Computed values

* Ca2UHfN4 (space group P2/m): r2SCAN average Ca Bader charge 1.41 e, average U Bader charge 2.15 e, average Hf Bader charge 2.31 e, average N Bader charge -1.82 e
* Y4ScRu5 (space group P4/mmm): r2SCAN average Y Bader charge 1.49 e, average Sc Bader charge 1.51 e, average Ru Bader charge -1.49 e
* Ba2Ir3InSn4 (space group P-4m2): r2SCAN average Ba Bader charge 1.27 e, average Ir Bader charge -1.29 e, average In Bader charge 0.15 e, average Sn Bader charge 0.30 e
* K2RaPb4 (space group C2/c): r2SCAN average K Bader charge 0.72 e, average Ra Bader charge 1.29 e, average Pb Bader charge -0.69 e
* Na3ScCr2S6 (space group C2/m): r2SCAN average Na Bader charge 0.86 e, average Sc Bader charge 1.88 e, average Cr Bader charge 1.44 e, average S Bader charge -1.22 e
* Y4CuTe (space group Pnma): r2SCAN average Y Bader charge 1.06 e, average Cu Bader charge -2.44 e, average Te Bader charge -1.81 e
* Sr3Sn2Si2 (space group Immm): r2SCAN average Sr Bader charge 1.32 e, average Sn Bader charge -1.08 e, average Si Bader charge -0.90 e
* SrPt4B (space group P6/mmm): r2SCAN average Sr Bader charge 1.45 e, average Pt Bader charge -0.45 e, average B Bader charge 0.34 e
* Ba2Ca3Pd4 (space group P2_1/c): r2SCAN average Ba Bader charge 1.12 e, average Ca Bader charge 1.31 e, average Pd Bader charge -1.54 e
* I4Cl (space group P1): r²SCAN+rVV10 average I Bader charge 0.11 e, average Cl Bader charge -0.43 e
* V3CrC (space group C2/m): r2SCAN average V Bader charge 0.82 e, average Cr Bader charge -0.57 e, average C Bader charge -1.88 e
* Ag12Au3In (space group P4/mmm): r2SCAN average Ag Bader charge 0.05 e, average Au Bader charge -0.37 e, average In Bader charge 0.46 e
* InGa9Sn2 (space group P4/mmm): r2SCAN average In Bader charge 0.19 e, average Ga Bader charge -0.04 e, average Sn Bader charge 0.07 e
* NaTlSO4 (space group P31c): r2SCAN average Na Bader charge 0.90 e, average Tl Bader charge 0.84 e, average S Bader charge 4.06 e, average O Bader charge -1.45 e
* Ba6AuSe2I3 (space group C2/m): r²SCAN+rVV10 average Ba Bader charge 1.30 e, average Au Bader charge -2.03 e, average Se Bader charge -1.52 e, average I Bader charge -0.90 e
* NiGaBO4 (space group Cmcm): r²SCAN+U average Ni Bader charge 1.37 e, average Ga Bader charge 1.95 e, average B Bader charge 2.42 e, average O Bader charge -1.43 e
* NaCr2CmO8 (space group I-4m2): r2SCAN average Na Bader charge 0.91 e, average Cr Bader charge 2.20 e, average Bader charge of Cm 2.26 e, average O Bader charge -0.95 e
* Pr2Br5 (space group P2_1/m): r²SCAN+rVV10 average Pr Bader charge 1.79 e, average Br Bader charge -0.72 e
* Sn4Te2SeS (space group P2/m): r²SCAN+rVV10 average Sn Bader charge 0.83 e, average Te Bader charge -0.71 e, average Se Bader charge -0.90 e, average S Bader charge -1.03 e
* NaPrTe2 (space group Fd-3m): r²SCAN+rVV10 average Na Bader charge 0.86 e, average Pr Bader charge 1.78 e, average Te Bader charge -1.32 e
* Mg3Pd2In (space group P4/mmm): r2SCAN average Mg Bader charge 1.55 e, average Pd Bader charge -1.82 e, average In Bader charge -1.02 e
* Na2ICl (space group R-3m): r²SCAN+rVV10 average Na Bader charge 0.87 e, average I Bader charge -0.85 e, average Cl Bader charge -0.90 e
* KTlSnF6 (space group P-31c): r2SCAN average K Bader charge 0.91 e, average Tl Bader charge 0.92 e, average Sn Bader charge 2.82 e, average F Bader charge -0.78 e
* Mg2FeV3O11 (space group P-1): r²SCAN+U average Mg Bader charge 1.77 e, average Fe Bader charge 1.99 e, average V Bader charge 2.32 e, average O Bader charge -1.14 e